Calculated properties

Formula  Space group  System  Theory  Remark  Result
Hf on Ga's site near the interface of amorphous HfO2 on amorphous InGaZnO4  -  2.9 Å into the amorphous InGaZnO4 from interface 1, at a site bonded to 4 O  r²SCAN  one site in one model; shallow levels aren't counted  q for E_VBM ≤ EF ≤ E_CBM in a-InGaZnO4 1 e
gas-phase dissociative ionization e⁻ + TeCl(NEt2) → Te(NEt2) + Cl⁺ + 2 e⁻  -  -  PBE0-D3(BJ)//ωB97X-D3(BJ)  not checked against measurements  reaction threshold energy from thermochemistry at 0 K 15.72 eV
amorphous In-Ga-Zn-O (In:Ga:Zn = 5:1:3)  -  O atom (bonded to 2 In, 1 Ga and 1 Zn; 3.59 Å from the defect) at an O vacancy holding one H (charge -1; as H on metal; the missing O was bonded to 3 In and 1 Zn; nearest metals In at 1.6 Å, In at 2.0 Å, Zn at 2.1 Å, In at 2.7 Å and In at 3.4 Å)  LAK on r2SCAN geometries  such values missed their lab check; a learned potential made the glass; it may ionize in a larger cell; metals trap two of the electrons, and in HSE06 such forms are almost never as stable as charge +1  ¹⁷O C_Q 3.61 MHz
Ni(acac)2 adsorbed on Al-terminated NiAl(100)  -  acac: acetylacetonate  optB88-vdW//rev-vdW-DF2  the same calculation in rev-vdW-DF2 missed its lab check on binding energies  adsorption free energy in the harmonic approximation at 200 °C and 10 Pa -5.28 eV; adsorption free energy in the harmonic approximation at 300 °C and 10 Pa -4.92 eV; adsorption free energy in the harmonic approximation at 400 °C and 10 Pa -4.56 eV
niobium disilicide  P6222, hexagonal  freestanding 1.01-nm-diameter nanowire oriented along the [0001] direction, 36-atom Nb12Si24 repeat unit  RPBE on rescaled r2SCAN geometries  partly reconstructed from the ideal cut; functionals differ widely on its moments; its moments gain little, and may vanish with more k-points  density of states at the Fermi level 0.722 states/(eV atom)
O_i at the 180° domain wall on (100) in o-phase Hf0.5Zr0.5O2 (space group 29, Pca2₁)  -  tetragonal order reversed, polar layers in registry, cation planes alternating along the c axis, q = -2 e, defect site (0, 0, 0.5) referred to the non-polar parent cell, 1 defect / 51 Å² of wall, O-through-cation-plane wall motion  HSE06 on r2SCAN+rVV10 geometries  not checked against measurements; the extra O can hold its layer partly reversed; the wall slides freely from some places; a well on the path isn't counted; uncorrected for its images' field, which can attract the wall  maximum cumulative energy rise as the domain wall passes the defect, easier direction 0.527 eV; overall energy barrier for the domain wall to pass the defect, harder direction 0.576 eV
adsorbate-free In0.5Ga0.5As(110)  -  etch step ClF3(g) → ClF (near the surface, with no covalent bond to it) + F (on 1 As) + F (on 1 In) (ClF3 breaking its Cl-F bond), computational cell spanning 1.46 nm² in the surface plane  r2SCAN+rVV10  the alloy is an ordered stand-in  vibrational zero-point correction to ΔE_ads of the unreacted molecule 0.01 eV
tin dioxide  P42/mnm, tetragonal  rutile structure, shear on the (010) plane in the [001] direction, remaining stresses relaxed to zero  r²SCAN  -  strain perpendicular to the slip plane at a shear strain of 1.4% 0.0 %; strain perpendicular to the slip plane at a shear strain of 3.5% 0.1 %; strain perpendicular to the slip plane at a shear strain of 7% 0.4 %; strain perpendicular to the slip plane at a shear strain of 10.5% 0.7 %; strain perpendicular to the slip plane at a shear strain of 14% 1.0 %; strain perpendicular to the slip plane at a shear strain of 17.5% 1.2 %